First-principles data

Compound & Space group & System & Theory & Remark & ΔE_sub [eV] \\
\hline
orthorhombic Cd₂HgSeTe₂ & Cmc2₁, orthorhombic & bismuth-for-selenium substitution (Bi_Se), sublattice concentration 1/6 & HSE06 & doubtful: it includes the strain energy of another functional's geometry & 2.30 \\
Sr3Sc4O9 & R3 & Sn substituting for Sc (site 2 of 4), 1 in 8 & r2SCAN+D3(BJ) & - & 6.79 \\
Hf3Ti2C5 & C2/m & Nb substituting for Ti, 1 in 6 & OFR2 & doubtful: it includes the strain energy of another functional's geometry & 0.15 \\
orthorhombic K₄Cu₂SbBi & Amm2, orthorhombic & silicon-for-antimony substitution (Si_Sb), sublattice concentration 1/4 & PET-OMat-S (machine-learned potential) & - & 1.67 \\
tetragonal Y₂CdSe₄ & I4₁/amd, tetragonal & sulfur-for-selenium substitution (S_Se), sublattice concentration 1/16 & HSE06 & doubtful: it includes the strain energy of another functional's geometry & -0.16 \\
orthorhombic Cu₂CdGeSe₂Te₂ & Fmm2, orthorhombic & bismuth-for-tellurium substitution (Bi_Te), sublattice concentration 1/8 & LDA & - & 1.11 \\
SnZnS₂ & - & copper-for-zinc substitution (Cu_Zn) in a sheet, sublattice concentration 1/8 & r2SCAN+D3(BJ)-ATM & - & 1.54 \\
monoclinic ZrO₂ & - & ruthenium-for-zirconium substitution (Ru_Zr), sublattice concentration 1/8 & MACE-MPA-0+D3(BJ) (machine-learned potential) & - & 8.64 \\
trigonal Cd₂HgSe₂Te & P3m1, trigonal & sulfur-for-tellurium substitution (S_Te), sublattice concentration 1/4 & HSE06 & doubtful: it includes the strain energy of another functional's geometry & -0.05 \\
tetragonal Ba₂YTaO₆ & I4/m, tetragonal & hafnium-for-yttrium substitution (Hf_Y), sublattice concentration 1/4 & r2SCAN & doubtful & 1.23 \\
triclinic ZrSnS₄ & P1, triclinic & gallium-for-tin substitution (Ga_Sn) (site 1 of 2), sublattice concentration 1/4 & rVV10 & - & 0.47 \\
monoclinic Mn₂FeGaC & P2/m, monoclinic & nitrogen-for-carbon substitution (N_C), sublattice concentration 1/6 & HSE06 & doubtful: it includes the strain energy of another functional's geometry & -0.98 \\
triclinic Zr₄Ti₃N₇ & P1̄, triclinic & bismuth-for-titanium substitution (Bi_Ti) (site 2 of 2), sublattice concentration 1/6 & PBEsol & - & 7.76 \\
HfMoPt4Si6 & Pm & Ga substituting for Si (next to 2 Hf, 2 Mo and 2 Pt), 1 in 12 & HSE06 & - & 0.67 \\
tetragonal Hg₂SiTe₄ & I4̄, tetragonal & gallium-for-silicon substitution (Ga_Si), sublattice concentration 1/5 & r2SCAN+D4 & - & -0.17 \\
orthorhombic La₂Ni₃ZnSi₄ & C222, orthorhombic & manganese-for-nickel substitution (Mn_Ni) (5-fold site), sublattice concentration 1/9 & r2SCAN & - & 0.99 \\
hexagonal Zr₂NiZn₃ & P6₃/mmc, hexagonal & tantalum-for-zirconium substitution (Ta_Zr), sublattice concentration 1/12 & SOGGA & - & 0.86 \\
Cu2HgSnTe4 & I-42m & Br substituting for Te, 1 in 16 & SOGGA & doubtful: it includes the strain energy of another functional's geometry & -0.06 \\
monoclinic Gd₂O₃ & - & calcium-for-gadolinium substitution (Ca_Gd) (site 2 of 3), sublattice concentration 1/12 & HSE06 & doubtful: it includes the strain energy of another functional's geometry & 4.38 \\
MgAl₂O₄ spinel & - & mercury-for-aluminum substitution (Hg_Al), sublattice concentration 1/16 & PBEsol & - & 9.26 \\
tetragonal Sc₂NiAl₈ & P4/mmm, tetragonal & titanium-for-scandium substitution (Ti_Sc), sublattice concentration 1/8 & PET-OMat-S (machine-learned potential) & - & 0.37 \\
triclinic SiSSe & P1̄, triclinic & chlorine-for-sulfur substitution (Cl_S), sublattice concentration 1/12 & LDA & doubtful: it includes the strain energy of another functional's geometry & 0.82 \\
L10 VIr & - & ruthenium-for-vanadium substitution (Ru_V), sublattice concentration 1/16 & SevenNet-0 (machine-learned potential) & - & 0.46 \\
hexagonal BaTiBi₃ & P6₃/mmc, hexagonal & strontium-for-barium substitution (Sr_Ba), sublattice concentration 1/6 & BLYP & doubtful: it includes the strain energy of another functional's geometry & 0.54 \\
rhombohedral Ag₂Ga₃Al₆ & R3̄m, rhombohedral & cadmium-for-gallium substitution (Cd_Ga) (site 1 of 2), sublattice concentration 1/12 & SG4 & doubtful: it includes the strain energy of another functional's geometry & 0.42 \\
zincblende CdSe & F4̄3m, cubic & bismuth-for-cadmium substitution (Bi_Cd), sublattice concentration 1/16 & MACE-MPA-0 (machine-learned potential) & - & 1.52 \\
monoclinic HfZr₅TiN₇ & Cm, monoclinic & boron-for-nitrogen substitution (B_N) (site 6 of 7), sublattice concentration 1/21 & r2SCAN & - & 2.23 \\
D024 TiPt₃ & P6₃/mmc, hexagonal & gallium-for-platinum substitution (Ga_Pt) (site 1 of 2), sublattice concentration 1/24 & HSE06 & - & 0.67 \\
tetragonal MnAu₂Al & P4/mmm, tetragonal & nickel-for-manganese substitution (Ni_Mn), sublattice concentration 1/8 & PET-OMat-S (machine-learned potential) & not the ground state; doubtful: it relaxed to a cell whose proportions differ from the given one's by over 8% & -0.07 \\
rhombohedral Ag₅Sn & R32, rhombohedral & lead-for-silver substitution (Pb_Ag) (next to 10 Ag and 2 Sn), sublattice concentration 1/20 & N12 & doubtful: it includes the strain energy of another functional's geometry & 0.43 \\
tetragonal ScZrS & P4/nmm, tetragonal & antimony-for-scandium substitution (Sb_Sc), sublattice concentration 1/8 & optB86b-vdW & doubtful: it includes the strain energy of another functional's geometry & 1.81 \\
tetragonal CdSiN₂ & I4̄2d, tetragonal & antimony-for-silicon substitution (Sb_Si), sublattice concentration 1/8 & PBEsol & - & 5.45 \\